| Compound | Symmetry | Case | Method | Remark | Result |
|---|---|---|---|---|---|
| MgAl2O4 spinel | - | Mo on the Mg site | r2SCAN | - | distance from the Mo atom to its nearest neighbour, O (charge +3) 1.84 Å; displacement of the Mo atom from the lattice site (charge +3) 0.01 Å; distance from the Mo atom to its nearest neighbour, O (charge +2) 1.92 Å; displacement of the Mo atom from the lattice site (charge +2) 0.01 Å; distance from the Mo atom to its nearest neighbour, O (charge +1) 2.00 Å; displacement of the Mo atom from the lattice site (charge +1) 0.01 Å |
| bixbyite In2O3 | - | Mo on the In site, on the 24d site with 6 O neighbours at a mean 2.19 Å | DD-RSH-CAM | - | distance from the Mo atom to its nearest neighbour, O (charge +3) 1.82 Å; displacement of the Mo atom from the lattice site (charge +3) 0.08 Å; distance from the Mo atom to its nearest neighbour, O (charge +2) 1.86 Å; displacement of the Mo atom from the lattice site (charge +2) 0.04 Å; distance from the Mo atom to its nearest neighbour, O (charge +1) 2.00 Å; displacement of the Mo atom from the lattice site (charge +1) 0.02 Å |
| hexagonal La2O3 | P-3m1 | Mo on La's site | DD-RSH-CAM | - | distance from the Mo atom to its nearest neighbour, O (charge +1) 1.94 Å; displacement of the Mo atom from the lattice site (charge +1) 0.41 Å; distance from the Mo atom to its nearest neighbour, O (charge -1) 2.08 Å; displacement of the Mo atom from the lattice site (charge -1) 0.93 Å; distance from the Mo atom to its nearest neighbour, O (charge -2) 2.08 Å; displacement of the Mo atom from the lattice site (charge -2) 1.04 Å |
| B-Ta2O5 | - | Mo at an interstitial site | r2SCAN | - | distance from the Mo atom to its nearest neighbour, O (charge +6) 1.80 Å; distance from the Mo atom to its nearest neighbour, O (charge +5) 1.80 Å; distance from the Mo atom to its nearest neighbour, O (charge +4) 1.90 Å; distance from the Mo atom to its nearest neighbour, O (charge +3) 2.04 Å; distance from the Mo atom to its nearest neighbour, O (charge +2) 2.06 Å; distance from the Mo atom to its nearest neighbour, O (charge +1) 2.05 Å |
| alpha-quartz GeO2 | - | Mo on the Ge site | r2SCAN | - | distance from the Mo atom to its nearest neighbour, O (charge +2) 1.77 Å; displacement of the Mo atom from the lattice site (charge +2) 0.01 Å; distance from the Mo atom to its nearest neighbour, O (charge +1) 1.83 Å; displacement of the Mo atom from the lattice site (charge +1) 0.01 Å; distance from the Mo atom to its nearest neighbour, O (charge 0) 1.91 Å; displacement of the Mo atom from the lattice site (charge 0) 0.07 Å |
| Pb2ZrTiO6 | R3m | Mo on the Ti site | HSE06 | - | distance from the Mo atom to its nearest neighbour, O (charge +2) 1.81 Å; displacement of the Mo atom from the lattice site (charge +2) 0.03 Å; distance from the Mo atom to its nearest neighbour, O (charge +1) 1.78 Å; displacement of the Mo atom from the lattice site (charge +1) 0.06 Å; distance from the Mo atom to its nearest neighbour, O (charge 0) 1.95 Å; displacement of the Mo atom from the lattice site (charge 0) 0.09 Å |
| yttrium aluminum garnet (Y3Al5O12) | - | Mo on the Al site, on the 16a site with 6 O neighbours at a mean 1.92 Å | DD-RSH-CAM | this charge state isn't settled | distance from the Mo atom to its nearest neighbour, O (charge 0) 2.08 Å; displacement of the Mo atom from the lattice site (charge 0) 0.00 Å; distance from the Mo atom to its nearest neighbour, O (charge -1) 2.09 Å; displacement of the Mo atom from the lattice site (charge -1) 0.07 Å; distance from the Mo atom to its nearest neighbour, O (charge -2) 2.13 Å; displacement of the Mo atom from the lattice site (charge -2) 0.24 Å |
| cuprite Cu2O | - | Mo on the Cu site | HSE06 | - | distance from the Mo atom to its nearest neighbour, O (charge -1) 1.73 Å; displacement of the Mo atom from the lattice site (charge -1) 0.49 Å |